Simulation summary

Si: the Si(001) surface with 1 C, 2 Si and 2 H added, structure 22f138 by r2SCAN meta-GGA -> total energy change from the initial state -0.24 eV